Within G0W0@ωB97X-D3(BJ)//ωB97X-D3(BJ), gaseous ScEt2(OH) (name: diethyl(hydroxo)scandium) (remark: not checked against measurements) is found to have an E<sub>B</sub> of occupied level 13 (numbered from the HOMO, degenerate levels grouped) of 37.8 eV. Within G0W0@ωB97X-D3(BJ)//ωB97X-D3(BJ), gaseous Ge(allyl)Cl3 (name: (allyl)trichlorogermane) (remark: not checked against measurements) is found to have an E<sub>B</sub> of occupied level 13 (numbered from the HOMO, degenerate levels grouped) of 22.9 eV, an E<sub>B</sub> of occupied level 14 (numbered from the HOMO, degenerate levels grouped) of 25.0 eV, an E<sub>B</sub> of occupied level 15 (numbered from the HOMO, degenerate levels grouped) of 25.5 eV and an E<sub>B</sub> of occupied level 16 (numbered from the HOMO, degenerate levels grouped) of 26.3 eV. gaseous BH2(NMe3) (name: dihydrido(trimethylamine)boron) was studied in G0W0@ωB97X-D3(BJ)//ωB97X-D3(BJ) (remark: not checked against measurements), where its E<sub>B</sub> of occupied level 13 (numbered from the HOMO, degenerate levels grouped) equals 21.2 eV, its E<sub>B</sub> of occupied level 14 (numbered from the HOMO, degenerate levels grouped) equals 23.9 eV and its E<sub>B</sub> of occupied level 15 (numbered from the HOMO, degenerate levels grouped) equals 30.2 eV. Within G0W0@ωB97X-D3(BJ)//ωB97X-D3(BJ), gaseous ZrEtCl3 (name: trichloro(ethyl)zirconium) (remark: not checked against measurements) is found to have an E<sub>B</sub> of occupied level 13 (numbered from the HOMO, degenerate levels grouped) of 38.3 eV. Within G0W0@ωB97X-D3(BJ)//ωB97X-D3(BJ), gaseous ZrCl(OEt) (name: chloro(ethoxo)zirconium) (remark: not checked against measurements; a ground state's spin is unsure) is found to have an E<sub>B</sub> of occupied level 13 (numbered from the HOMO, degenerate levels grouped) of 30.2 eV, an E<sub>B</sub> of occupied level 14 (numbered from the HOMO, degenerate levels grouped) of 36.1 eV and an E<sub>B</sub> of occupied level 15 (numbered from the HOMO, degenerate levels grouped) of 37.3 eV. Within G0W0@ωB97X-D3(BJ)//ωB97X-D3(BJ), gaseous GeCl4(NMe3) (name: tetrachloro(trimethylamine)germanium) is found to have an E<sub>B</sub> of occupied level 13 (numbered from the HOMO, degenerate levels grouped) of 18.1 eV. gaseous MoOCl(OH) (name: chloro(hydroxo)oxomolybdenum) was studied in G0W0@ωB97X-D3(BJ)//ωB97X-D3(BJ) (remark: not checked against measurements), where its E<sub>B</sub> of occupied level 13 (numbered from the HOMO, degenerate levels grouped) equals 14.5 eV, its E<sub>B</sub> of occupied level 14 (numbered from the HOMO, degenerate levels grouped) equals 17.9 eV, its E<sub>B</sub> of occupied level 15 (numbered from the HOMO, degenerate levels grouped) equals 24.3 eV, its E<sub>B</sub> of occupied level 16 (numbered from the HOMO, degenerate levels grouped) equals 28.5 eV and its E<sub>B</sub> of occupied level 17 (numbered from the HOMO, degenerate levels grouped) equals 31.1 eV. gaseous Si(nPr)Cl3 (name: trichloro(propyl)silane) was studied in G0W0@ωB97X-D3(BJ)//ωB97X-D3(BJ), where its E<sub>B</sub> of occupied level 13 (numbered from the HOMO, degenerate levels grouped) equals 17.6 eV. Within G0W0@ωB97X-D3(BJ)//ωB97X-D3(BJ), gaseous Ru(CO)2(PF3) (name: dicarbonyl(trifluorophosphine)ruthenium) (remark: not checked against measurements) is found to have an E<sub>B</sub> of occupied level 13 (numbered from the HOMO, degenerate levels grouped) of 19.1 eV, an E<sub>B</sub> of occupied level 14 (numbered from the HOMO, degenerate levels grouped) of 19.2 eV, an E<sub>B</sub> of occupied level 15 (numbered from the HOMO, degenerate levels grouped) of 22.5 eV, an E<sub>B</sub> of occupied level 16 (numbered from the HOMO, degenerate levels grouped) of 34.7 eV, an E<sub>B</sub> of occupied level 17 (numbered from the HOMO, degenerate levels grouped) of 38.2 eV and an E<sub>B</sub> of occupied level 18 (numbered from the HOMO, degenerate levels grouped) of 39.7 eV. gaseous SiH3(OiPr) (name: isopropoxysilane) was studied in G0W0@ωB97X-D3(BJ)//ωB97X-D3(BJ) (remark: not checked against measurements), where its E<sub>B</sub> of occupied level 13 (numbered from the HOMO, degenerate levels grouped) equals 22.7 eV, its E<sub>B</sub> of occupied level 14 (numbered from the HOMO, degenerate levels grouped) equals 24.9 eV and its E<sub>B</sub> of occupied level 15 (numbered from the HOMO, degenerate levels grouped) equals 31.2 eV. Within G0W0@ωB97X-D3(BJ)//ωB97X-D3(BJ), gaseous Ta(CH2Ph)Cl4 (name: (benzyl)tetrachlorotantalum) (remark: not checked against measurements) is found to have an E<sub>B</sub> of occupied level 13 (numbered from the HOMO, degenerate levels grouped) of 13.3 eV, an E<sub>B</sub> of occupied level 14 (numbered from the HOMO, degenerate levels grouped) of 13.3 eV, an E<sub>B</sub> of occupied level 15 (numbered from the HOMO, degenerate levels grouped) of 13.8 eV, an E<sub>B</sub> of occupied level 16 (numbered from the HOMO, degenerate levels grouped) of 14.2 eV, an E<sub>B</sub> of occupied level 17 (numbered from the HOMO, degenerate levels grouped) of 14.4 eV and an E<sub>B</sub> of occupied level 18 (numbered from the HOMO, degenerate levels grouped) of 14.7 eV. Within G0W0@ωB97X-D3(BJ)//ωB97X-D3(BJ), gaseous ReO2(NMe2) (name: (dimethylamido)dioxorhenium) (remark: not checked against measurements) is found to have an E<sub>B</sub> of occupied level 13 (numbered from the HOMO, degenerate levels grouped) of 17.0 eV, an E<sub>B</sub> of occupied level 14 (numbered from the HOMO, degenerate levels grouped) of 17.5 eV, an E<sub>B</sub> of occupied level 15 (numbered from the HOMO, degenerate levels grouped) of 21.6 eV, an E<sub>B</sub> of occupied level 16 (numbered from the HOMO, degenerate levels grouped) of 24.3 eV, an E<sub>B</sub> of occupied level 17 (numbered from the HOMO, degenerate levels grouped) of 27.9 eV and an E<sub>B</sub> of occupied level 18 (numbered from the HOMO, degenerate levels grouped) of 28.6 eV. gaseous SnH2(OMe) (name: dihydrido(methoxo)tin) was studied in G0W0@ωB97X-D3(BJ)//ωB97X-D3(BJ) (remark: not checked against measurements), where its E<sub>B</sub> of occupied level 13 (numbered from the HOMO, degenerate levels grouped) equals 30.1 eV. gaseous PtCl4 (name: platinum tetrachloride) was studied in G0W0@ωB97X-D3(BJ)//ωB97X-D3(BJ) (remark: not checked against measurements), where its E<sub>B</sub> of occupied level 13 (numbered from the HOMO, degenerate levels grouped) equals 14.9 eV, its E<sub>B</sub> of occupied level 14 (numbered from the HOMO, degenerate levels grouped) equals 15.4 eV, its E<sub>B</sub> of occupied level 15 (numbered from the HOMO, degenerate levels grouped) equals 15.8 eV, its E<sub>B</sub> of occupied level 16 (numbered from the HOMO, degenerate levels grouped) equals 15.8 eV, its E<sub>B</sub> of occupied level 17 (numbered from the HOMO, degenerate levels grouped) equals 15.8 eV and its E<sub>B</sub> of occupied level 18 (numbered from the HOMO, degenerate levels grouped) equals 16.2 eV. Within G0W0@ωB97X-D3(BJ)//ωB97X-D3(BJ), gaseous Hf(CH2tBu)Cl3 (name: trichloro(neopentyl)hafnium) (remark: not checked against measurements) is found to have an E<sub>B</sub> of occupied level 13 (numbered from the HOMO, degenerate levels grouped) of 15.8 eV, an E<sub>B</sub> of occupied level 14 (numbered from the HOMO, degenerate levels grouped) of 18.1 eV, an E<sub>B</sub> of occupied level 15 (numbered from the HOMO, degenerate levels grouped) of 21.7 eV, an E<sub>B</sub> of occupied level 16 (numbered from the HOMO, degenerate levels grouped) of 22.5 eV, an E<sub>B</sub> of occupied level 17 (numbered from the HOMO, degenerate levels grouped) of 24.7 eV and an E<sub>B</sub> of occupied level 18 (numbered from the HOMO, degenerate levels grouped) of 26.0 eV. Within G0W0@ωB97X-D3(BJ)//ωB97X-D3(BJ), gaseous c-C4F6 (name: hexafluorocyclobutene) (remark: not checked against measurements) is found to have an E<sub>B</sub> of occupied level 13 (numbered from the HOMO, degenerate levels grouped) of 20.4 eV, an E<sub>B</sub> of occupied level 14 (numbered from the HOMO, degenerate levels grouped) of 20.4 eV, an E<sub>B</sub> of occupied level 15 (numbered from the HOMO, degenerate levels grouped) of 21.5 eV, an E<sub>B</sub> of occupied level 16 (numbered from the HOMO, degenerate levels grouped) of 23.7 eV, an E<sub>B</sub> of occupied level 17 (numbered from the HOMO, degenerate levels grouped) of 29.5 eV and an E<sub>B</sub> of occupied level 18 (numbered from the HOMO, degenerate levels grouped) of 38.4 eV. Within G0W0@ωB97X-D3(BJ)//ωB97X-D3(BJ), gaseous Se(NHMe)(NEtMe) (name: (ethylmethylamido)(methylamido)selenium) is found to have an E<sub>B</sub> of occupied level 13 (numbered from the HOMO, degenerate levels grouped) of 18.9 eV. Within G0W0@ωB97X-D3(BJ)//ωB97X-D3(BJ), gaseous V(OMe)4 (name: tetramethoxovanadium) (remark: not checked against measurements) is found to have an E<sub>B</sub> of occupied level 13 (numbered from the HOMO, degenerate levels grouped) of 15.5 eV, an E<sub>B</sub> of occupied level 14 (numbered from the HOMO, degenerate levels grouped) of 15.8 eV, an E<sub>B</sub> of occupied level 15 (numbered from the HOMO, degenerate levels grouped) of 21.9 eV and an E<sub>B</sub> of occupied level 16 (numbered from the HOMO, degenerate levels grouped) of 30.1 eV. gaseous MoCp(allyl) (name: (allyl)(cyclopentadienyl)molybdenum) was studied in G0W0@ωB97X-D3(BJ)//ωB97X-D3(BJ) (remark: not checked against measurements; a ground state's spin is unsure), where its E<sub>B</sub> of occupied level 13 (numbered from the HOMO, degenerate levels grouped) equals 15.5 eV, its E<sub>B</sub> of occupied level 14 (numbered from the HOMO, degenerate levels grouped) equals 17.7 eV, its E<sub>B</sub> of occupied level 15 (numbered from the HOMO, degenerate levels grouped) equals 17.9 eV, its E<sub>B</sub> of occupied level 16 (numbered from the HOMO, degenerate levels grouped) equals 18.2 eV, its E<sub>B</sub> of occupied level 17 (numbered from the HOMO, degenerate levels grouped) equals 20.9 eV and its E<sub>B</sub> of occupied level 18 (numbered from the HOMO, degenerate levels grouped) equals 22.7 eV. gaseous PCl2(hmds) (name: (bis(trimethylsilyl)amino)dichlorophosphine) was studied in G0W0@ωB97X-D3(BJ)//ωB97X-D3(BJ), where its E<sub>B</sub> of occupied level 13 (numbered from the HOMO, degenerate levels grouped) equals 14.7 eV, its E<sub>B</sub> of occupied level 14 (numbered from the HOMO, degenerate levels grouped) equals 14.9 eV, its E<sub>B</sub> of occupied level 15 (numbered from the HOMO, degenerate levels grouped) equals 15.3 eV, its E<sub>B</sub> of occupied level 16 (numbered from the HOMO, degenerate levels grouped) equals 15.7 eV, its E<sub>B</sub> of occupied level 17 (numbered from the HOMO, degenerate levels grouped) equals 16.9 eV and its E<sub>B</sub> of occupied level 18 (numbered from the HOMO, degenerate levels grouped) equals 18.8 eV. Within G0W0@ωB97X-D3(BJ)//ωB97X-D3(BJ), gaseous Mo(SiH3)F5 (name: pentafluoro(silyl)molybdenum) (remark: not checked against measurements) is found to have an E<sub>B</sub> of occupied level 13 (numbered from the HOMO, degenerate levels grouped) of 37.0 eV. gaseous MoCp(CO)2(NO) (name: dicarbonyl(cyclopentadienyl)(nitrosyl)molybdenum) was studied in G0W0@ωB97X-D3(BJ)//ωB97X-D3(BJ) (remark: not checked against measurements), where its E<sub>B</sub> of occupied level 13 (numbered from the HOMO, degenerate levels grouped) equals 18.1 eV, its E<sub>B</sub> of occupied level 14 (numbered from the HOMO, degenerate levels grouped) equals 18.4 eV, its E<sub>B</sub> of occupied level 15 (numbered from the HOMO, degenerate levels grouped) equals 18.6 eV, its E<sub>B</sub> of occupied level 16 (numbered from the HOMO, degenerate levels grouped) equals 18.6 eV, its E<sub>B</sub> of occupied level 17 (numbered from the HOMO, degenerate levels grouped) equals 21.0 eV and its E<sub>B</sub> of occupied level 18 (numbered from the HOMO, degenerate levels grouped) equals 23.2 eV. gaseous MoCl5(hmds) (name: (bis(trimethylsilyl)amido)pentachloromolybdenum) was studied in G0W0@ωB97X-D3(BJ)//ωB97X-D3(BJ) (remark: not checked against measurements), where its E<sub>B</sub> of occupied level 13 (numbered from the HOMO, degenerate levels grouped) equals 13.8 eV, its E<sub>B</sub> of occupied level 14 (numbered from the HOMO, degenerate levels grouped) equals 13.9 eV, its E<sub>B</sub> of occupied level 15 (numbered from the HOMO, degenerate levels grouped) equals 14.2 eV, its E<sub>B</sub> of occupied level 16 (numbered from the HOMO, degenerate levels grouped) equals 14.6 eV, its E<sub>B</sub> of occupied level 17 (numbered from the HOMO, degenerate levels grouped) equals 15.0 eV and its E<sub>B</sub> of occupied level 18 (numbered from the HOMO, degenerate levels grouped) equals 15.3 eV. Within G0W0@ωB97X-D3(BJ)//ωB97X-D3(BJ), gaseous Cr(PF3) (name: (trifluorophosphine)chromium) (remark: not checked against measurements) is found to have an E<sub>B</sub> of occupied level 13 (numbered from the HOMO, degenerate levels grouped) of 40.2 eV. gaseous Hf(NMe2)3(O2CH) (name: tris(dimethylamido)(formato)hafnium) was studied in G0W0@ωB97X-D3(BJ)//ωB97X-D3(BJ) (remark: not checked against measurements), where its E<sub>B</sub> of occupied level 13 (numbered from the HOMO, degenerate levels grouped) equals 15.4 eV, its E<sub>B</sub> of occupied level 14 (numbered from the HOMO, degenerate levels grouped) equals 15.6 eV, its E<sub>B</sub> of occupied level 15 (numbered from the HOMO, degenerate levels grouped) equals 15.9 eV, its E<sub>B</sub> of occupied level 16 (numbered from the HOMO, degenerate levels grouped) equals 16.2 eV, its E<sub>B</sub> of occupied level 17 (numbered from the HOMO, degenerate levels grouped) equals 17.0 eV and its E<sub>B</sub> of occupied level 18 (numbered from the HOMO, degenerate levels grouped) equals 19.7 eV. Within G0W0@ωB97X-D3(BJ)//ωB97X-D3(BJ), gaseous NiCl2(C2H4) (name: dichloro(ethylene)nickel) (remark: not checked against measurements) is found to have an E<sub>B</sub> of occupied level 13 (numbered from the HOMO, degenerate levels grouped) of 12.7 eV, an E<sub>B</sub> of occupied level 14 (numbered from the HOMO, degenerate levels grouped) of 13.2 eV, an E<sub>B</sub> of occupied level 15 (numbered from the HOMO, degenerate levels grouped) of 13.3 eV, an E<sub>B</sub> of occupied level 16 (numbered from the HOMO, degenerate levels grouped) of 13.5 eV, an E<sub>B</sub> of occupied level 17 (numbered from the HOMO, degenerate levels grouped) of 13.9 eV and an E<sub>B</sub> of occupied level 18 (numbered from the HOMO, degenerate levels grouped) of 14.2 eV. Within G0W0@ωB97X-D3(BJ)//ωB97X-D3(BJ), gaseous Zn(NEt2) (name: (diethylamido)zinc) (remark: not checked against measurements) is found to have an E<sub>B</sub> of occupied level 13 (numbered from the HOMO, degenerate levels grouped) of 15.8 eV, an E<sub>B</sub> of occupied level 14 (numbered from the HOMO, degenerate levels grouped) of 16.7 eV, an E<sub>B</sub> of occupied level 15 (numbered from the HOMO, degenerate levels grouped) of 16.8 eV, an E<sub>B</sub> of occupied level 16 (numbered from the HOMO, degenerate levels grouped) of 16.8 eV, an E<sub>B</sub> of occupied level 17 (numbered from the HOMO, degenerate levels grouped) of 19.2 eV and an E<sub>B</sub> of occupied level 18 (numbered from the HOMO, degenerate levels grouped) of 20.1 eV. gaseous HfCl3(NEtMe) (name: trichloro(ethylmethylamido)hafnium) was studied in G0W0@ωB97X-D3(BJ)//ωB97X-D3(BJ) (remark: not checked against measurements), where its E<sub>B</sub> of occupied level 13 (numbered from the HOMO, degenerate levels grouped) equals 15.5 eV, its E<sub>B</sub> of occupied level 14 (numbered from the HOMO, degenerate levels grouped) equals 16.4 eV, its E<sub>B</sub> of occupied level 15 (numbered from the HOMO, degenerate levels grouped) equals 16.9 eV, its E<sub>B</sub> of occupied level 16 (numbered from the HOMO, degenerate levels grouped) equals 19.9 eV, its E<sub>B</sub> of occupied level 17 (numbered from the HOMO, degenerate levels grouped) equals 22.4 eV and its E<sub>B</sub> of occupied level 18 (numbered from the HOMO, degenerate levels grouped) equals 24.4 eV. Within G0W0@ωB97X-D3(BJ)//ωB97X-D3(BJ), gaseous AlMe(O2CH) (name: (formato)(methyl)aluminium) (remark: not checked against measurements) is found to have an E<sub>B</sub> of occupied level 13 (numbered from the HOMO, degenerate levels grouped) of 31.4 eV and an E<sub>B</sub> of occupied level 14 (numbered from the HOMO, degenerate levels grouped) of 34.7 eV. Within G0W0@ωB97X-D3(BJ)//ωB97X-D3(BJ), gaseous GeCl4(py) (name: tetrachloro(pyridine)germanium) is found to have an E<sub>B</sub> of occupied level 13 (numbered from the HOMO, degenerate levels grouped) of 15.3 eV, an E<sub>B</sub> of occupied level 14 (numbered from the HOMO, degenerate levels grouped) of 15.7 eV, an E<sub>B</sub> of occupied level 15 (numbered from the HOMO, degenerate levels grouped) of 16.9 eV, an E<sub>B</sub> of occupied level 16 (numbered from the HOMO, degenerate levels grouped) of 17.1 eV, an E<sub>B</sub> of occupied level 17 (numbered from the HOMO, degenerate levels grouped) of 17.7 eV and an E<sub>B</sub> of occupied level 18 (numbered from the HOMO, degenerate levels grouped) of 18.7 eV. Within G0W0@ωB97X-D3(BJ)//ωB97X-D3(BJ), gaseous Pt(PF3)2 (name: bis(trifluorophosphine)platinum) (remark: not checked against measurements) is found to have an E<sub>B</sub> of occupied level 13 (numbered from the HOMO, degenerate levels grouped) of 22.9 eV, an E<sub>B</sub> of occupied level 14 (numbered from the HOMO, degenerate levels grouped) of 38.6 eV and an E<sub>B</sub> of occupied level 15 (numbered from the HOMO, degenerate levels grouped) of 40.1 eV. Within G0W0@ωB97X-D3(BJ)//ωB97X-D3(BJ), gaseous La(iPrCp)2 (name: bis(isopropylcyclopentadienyl)lanthanum) (remark: not checked against measurements) is found to have an E<sub>B</sub> of occupied level 13 (numbered from the HOMO, degenerate levels grouped) of 14.3 eV, an E<sub>B</sub> of occupied level 14 (numbered from the HOMO, degenerate levels grouped) of 15.1 eV, an E<sub>B</sub> of occupied level 15 (numbered from the HOMO, degenerate levels grouped) of 16.3 eV, an E<sub>B</sub> of occupied level 16 (numbered from the HOMO, degenerate levels grouped) of 17.0 eV, an E<sub>B</sub> of occupied level 17 (numbered from the HOMO, degenerate levels grouped) of 17.5 eV and an E<sub>B</sub> of occupied level 18 (numbered from the HOMO, degenerate levels grouped) of 19.2 eV.